DFT results

We ran LDA (VASP, on a learned potential's structure, mesh ang: 32) on the Si-doped Ru (10$\bar{1}$1) GB (interstitial site 2) and found that its segregation energy normalised per defect is 1.33 eV and its grain-boundary energy γ$_{GB}$ is 2.30 J/m^2. We ran r2SCAN (VASP, free layers: 2, k points: 12, layers: 4) on O/Ni/Cu/Ni(111) at +4.8% strain and found that its O chemisorption energy at 1/4 ML is -3.06 eV and its perpendicular O vibrational frequency at 1/4 ML is 469 cm-1. We ran the mean of r2SCAN and BEEF-vdW on O/Pt/Ir/Pt(111) at +2% strain and found that its O adsorption energy (θ = 1/2 → 1 ML) is 0.1 eV and its ΔE$_{swap}$ of the top two layers with O adsorbed is -0.15 eV atom⁻¹. We ran r2SCAN (VASP, four layers) on oxygen on Y(0001) and found that its O chemisorption energy at 1/4 ML is -6.66 eV. When model 2 of the Σ5(310) boundary in copper doped with carbon at interstitial position 2 is calculated with r2SCAN (our DFT code, on a learned potential's structure, grain ang: 14, mesh ang: 32, relaxed ang: 10), the segregation energy normalised per defect is -0.23 eV. When the Σ11(113) boundary of iridium with N solute in interstice 1 is calculated with r2SCAN meta-GGA, the segregation energy normalised per defect is -1.21 eV, the grain-boundary energy γ$_{GB}$ is -0.98 J/m^2 and the grain boundary excess volume is 0.896 Å. We ran LDA (SIESTA, on a learned potential's structure, basis: double-ζ polarised, mesh ang: 28, reach ang: 12, transmission mesh ang: 130) on a Σ3(112) grain boundary in Ir with P in hole 1 and found that its area-specific resistance is 0.598 fΩ m². We ran r2SCAN (our DFT code, free layers: 2, k points: 12, layers: 4) on O/Rh/Rh/Os(0001) and found that its O chemisorption energy at 1/4 ML is -2.42 eV and its O adsorption energy (θ = 1/4 → 1/2 ML) is -1.73 eV.